DFT results

According to r2SCAN, SnPbZrNbO6 [Imm2] (+3% uniaxial strain along [100]) has a distance from Sn to its farthest first-shell neighbor of 2.383 Å and an average transverse strain of -1.180 %.
According to PBE, Ag3Cu3Sn2 [Amm2] (-0.5% uniaxial strain along [010]) has a distance from Sn to its farthest first-shell neighbor of 3.303 Å and an average transverse strain of 0.184 %.